Simulation summary

Compound; Space group; System; Method; Result
WMo2Fe; Cmmm; -; r²SCAN; maximum sphere-projected spin moment 2.77 μ_B
Cs4Ge3Br10; I4/mmm; -; r²SCAN+rVV10 shifted to the HSE06 gap; "index of refraction at 589 nm for light polarized perpendicular to the c-axis 2.73; refractive index at 589 nm for light polarized along c 2.53"
V5Mo4Rh; P4/mmm; -; r²SCAN; "elastic constant C11 392 GPa; elastic constant C12 173 GPa; elastic constant C13 152 GPa; elastic constant C33 412 GPa; elastic constant C44 49.2 GPa; elastic constant C66 57.2 GPa"
TlCeMo2O8; P-3m1; -; r²SCAN+U; "minimum molybdenum–oxygen bond distance d_min 1.72 angstrom; minimum cerium–oxygen bond distance d_min 2.37 angstrom; minimum thallium–oxygen bond distance d_min 2.97 angstrom"
Y2ScHfAs4; P2/m; -; r²SCAN; "As 4p orbital occupancy per atom 4.0; occupied As 4p band center relative to the Fermi level -3.30 eV"
Sr2InSn2; C2/m; 119Sn Mössbauer spectrum; r²SCAN; average Mössbauer isomer shift (IS) referenced to CaSnO3 or SnO2 2.10 mm/s
K2AgPS4; P-1; -; r²SCAN+rVV10 shifted to the HSE06 gap; "E_onset (direct absorption, α = 1/μm) 3.61 eV; computed absorption edge offset above Eg 0.19 eV; E_onset (direct absorption, α = 10/μm) 4.43 eV; direct-transition absorption coefficient α(589 nm) 0.00 per μm; η_max of an ideal 0.5 μm thick solar cell (direct transitions only) 0.9 %"
Ce3Pr2NdN6; C2/m; -; r²SCAN; "free-carrier plasma frequency 2.36 eV; Fermi-surface rms average of vF 2.63 ×10⁵ m/s; ρλ 27.0 ×10⁻¹⁶ Ω m²; ωp,min 1.79 eV; ħω_p (max) 2.64 eV; product of resistivity and electron mean free path along the most favourable axis 22.5 ×10⁻¹⁶ Ω m²"
SrPb2NpO6; R3; -; r²SCAN+U; "size of the spin moment per neptunium atom with spin-orbit interaction included 0.99 μ_B; net spin moment with SOC 0.94 μB per formula unit"
SrSn3Te4; Cmmm; -; r²SCAN+rVV10; effective mass of electrons 0.16 mₑ
Mg2PtZn6; C2/m; -; r²SCAN; "width of the hyperbolic region 0.00 eV; interband ε2 averaged over 800–2500 nm 54"
Mg4CuZn2; R-3m; -; r²SCAN; "free-carrier plasma frequency 6.99 eV; Fermi-surface rms average of vF 10.5 ×10⁵ m/s; ρλ 11.1 ×10⁻¹⁶ Ω m²; ωp,min 6.50 eV; ħω_p (max) 7.23 eV; product of resistivity and electron mean free path along the most favourable axis 10.4 ×10⁻¹⁶ Ω m²"